Compound; Space group; Method; Remark; Energy of formation [eV per atom]
Ba2La2O5; P21/c; DFT (PBEsol); -; -3.14
CO2; Pa-3; DFT-LDA; doubtful: it includes the strain energy of another functional's geometry; -1.42
Ru8Ge; I4/mmm, #139; MS1; doubtful: it includes the strain energy of another functional's geometry; 0.05
Ni3Pt4W2; C2/m, #12; rMS-RPBEl; doubtful: it includes the strain energy of another functional's geometry; -0.29